Calculated properties

NiCo2Ge2 (11-20) surface (P-6m2, #187), 7.7 Å thick by PBEsol+DMFT (remark: not the ground state) => maximum long-time d-shell magnetic moment in the paramagnetic phase 0.627 μB, maximum equal-time d-shell moment 1.525 μB, quasiparticle mass enhancement 1/Z 2.017
TaNi2Zn (P4/mmm, #123) by PBEsol+DMFT => maximum long-time d-shell magnetic moment in the paramagnetic phase 0.051 μB, maximum equal-time d-shell moment 0.987 μB, quasiparticle mass enhancement 1/Z 1.207
PtCo2CuRu4 (P4mm, #99) by PBEsol+DMFT => maximum long-time d-shell magnetic moment in the paramagnetic phase 0.561 μB, maximum equal-time d-shell moment 1.595 μB, quasiparticle mass enhancement 1/Z 1.545
W4CoCuAl10 (P4/mmm), Mo substituting for W (next to 8 Al and 4 Co), 12.5% Mo by PBEsol+DMFT => maximum long-time d-shell magnetic moment in the paramagnetic phase 1.242 μB, maximum equal-time d-shell moment 1.704 μB
CoAuIn (P3m1, #156) by PBEsol+DMFT => maximum long-time d-shell magnetic moment in the paramagnetic phase 0.794 μB, maximum equal-time d-shell moment 1.538 μB, quasiparticle mass enhancement 1/Z 2.372
Mn3CrPt12 (Im-3m, #229) by PBEsol+DMFT => maximum long-time d-shell magnetic moment in the paramagnetic phase 3.911 μB, maximum equal-time d-shell moment 4.025 μB
2H-BaNiO3 (P63/mmc), Au substituting for Ni, 1 in 6 by PBEsol+DMFT => maximum long-time d-shell magnetic moment in the paramagnetic phase 0.620 μB, maximum equal-time d-shell moment 1.267 μB
WAl3 (Pmm2), Mo substituting for W, 1 in 8 by PBEsol+DMFT => maximum long-time d-shell magnetic moment in the paramagnetic phase 0.084 μB, maximum equal-time d-shell moment 1.704 μB
ScMnSi (100) surface (P4/nmm, #129), 9.4 Å thick by PBEsol+DMFT => maximum long-time d-shell magnetic moment in the paramagnetic phase 2.823 μB, maximum equal-time d-shell moment 3.130 μB
Zr2TiSi2 (P4/mbm, #127) by PBEsol+DMFT => maximum long-time d-shell magnetic moment in the paramagnetic phase 0.404 μB, maximum equal-time d-shell moment 1.657 μB, quasiparticle mass enhancement 1/Z 1.196
RuCo2NiAl4 (C2, #5), Ir atom occupying a Ru lattice site, site fraction 1/4 by PBEsol+DMFT => maximum long-time d-shell magnetic moment in the paramagnetic phase 0.236 μB, maximum equal-time d-shell moment 1.340 μB
MgAgAs-type ErNiSb (110) surface, 8.8 Å thick by PBEsol+DMFT => maximum long-time d-shell magnetic moment in the paramagnetic phase 0.043 μB, maximum equal-time d-shell moment 0.958 μB
NaLaNiWO6 (P2_1/m, #11) by PBEsol+DMFT => maximum long-time d-shell magnetic moment in the paramagnetic phase 1.840 μB, maximum equal-time d-shell moment 1.891 μB
Rh2In2Sn, (10-10) film, about 8 Å thick (on the ordered crystal's own axes), with Al for the outermost In by PBEsol+DMFT => maximum long-time d-shell magnetic moment in the paramagnetic phase 0.041 μB, maximum equal-time d-shell moment 1.129 μB, quasiparticle mass enhancement 1/Z 1.072
B2 VRu, Ge atom occupying a vanadium lattice site, site fraction 1/16 by PBEsol+DMFT => maximum long-time d-shell magnetic moment in the paramagnetic phase 0.461 μB, maximum equal-time d-shell moment 1.896 μB
Fe3RuP4 (C2, #5) by PBEsol+DMFT => maximum long-time d-shell magnetic moment in the paramagnetic phase 0.278 μB, maximum equal-time d-shell moment 1.701 μB, quasiparticle mass enhancement 1/Z 1.368
Rh2Ga2Ge (P-3m1, #164), neutral Rh-on-Ge antisite defect, 30-atom supercell by PBEsol+DMFT => maximum long-time d-shell magnetic moment in the paramagnetic phase 0.152 μB, maximum equal-time d-shell moment 1.246 μB
Ta5VNi2 (P-4m2) by PBEsol+DMFT => maximum long-time d-shell magnetic moment in the paramagnetic phase 0.522 μB, maximum equal-time d-shell moment 1.937 μB, quasiparticle mass enhancement 1/Z 1.223
inverse Heusler Mn2RuSn by PBEsol+DMFT => maximum long-time d-shell magnetic moment in the paramagnetic phase 3.645 μB, maximum equal-time d-shell moment 3.790 μB
NiZnAs (F-43m, #216) by PBEsol+DMFT => maximum long-time d-shell magnetic moment in the paramagnetic phase 0.052 μB, maximum equal-time d-shell moment 0.944 μB
PtNi2Cu3 (11-20) surface (P-6m2, #187), 3.9 Å thick by PBEsol+DMFT => maximum long-time d-shell magnetic moment in the paramagnetic phase 0.696 μB, maximum equal-time d-shell moment 1.020 μB, quasiparticle mass enhancement 1/Z 2.265
Mn3AlB4 (Pmmm, #47) by PBEsol+DMFT => maximum long-time d-shell magnetic moment in the paramagnetic phase 1.345 μB, maximum equal-time d-shell moment 2.204 μB
Co3NiSiGe (100) surface (Pmn2_1, #31), 3.7 Å thick by PBEsol+DMFT => maximum long-time d-shell magnetic moment in the paramagnetic phase 0.788 μB, maximum equal-time d-shell moment 1.562 μB, quasiparticle mass enhancement 1/Z 2.232
Ni5AuCo2 (I4/mmm) by PBEsol+DMFT => maximum long-time d-shell magnetic moment in the paramagnetic phase 1.531 μB, maximum equal-time d-shell moment 1.832 μB
Ti6CN2O3 (P-1, #2) by PBEsol+DMFT => maximum long-time d-shell magnetic moment in the paramagnetic phase 0.129 μB, maximum equal-time d-shell moment 1.484 μB
CoPd (P-6m2, #187) by PBEsol+DMFT => maximum long-time d-shell magnetic moment in the paramagnetic phase 1.764 μB, maximum equal-time d-shell moment 1.971 μB
Ti4AlN3 (P6_3/mmc, #194) by PBEsol+DMFT => maximum long-time d-shell magnetic moment in the paramagnetic phase 0.081 μB, maximum equal-time d-shell moment 1.537 μB
WMoCr, film, in (100) orientation,, ~9 Å thick, indexed on the ordered crystal's axes by PBEsol+DMFT => maximum long-time d-shell magnetic moment in the paramagnetic phase 0.811 μB, maximum equal-time d-shell moment 2.230 μB, quasiparticle mass enhancement 1/Z 1.276
Co5NiB2 (C2, #5) by PBEsol+DMFT => maximum long-time d-shell magnetic moment in the paramagnetic phase 0.631 μB, maximum equal-time d-shell moment 1.552 μB, quasiparticle mass enhancement 1/Z 1.884
RuCoNi (110) surface (I4mm, #107), 10.8 Å thick by PBEsol+DMFT => maximum long-time d-shell magnetic moment in the paramagnetic phase 1.270 μB, maximum equal-time d-shell moment 1.785 μB, quasiparticle mass enhancement 1/Z 2.184
Fe8Co (I4/mmm) by PBEsol+DMFT => maximum long-time d-shell magnetic moment in the paramagnetic phase 1.794 μB, maximum equal-time d-shell moment 2.351 μB
Cr2As (100) surface (P4/nmm, #129), 5.2 Å thick by PBEsol+DMFT => maximum long-time d-shell magnetic moment in the paramagnetic phase 3.754 μB, maximum equal-time d-shell moment 3.943 μB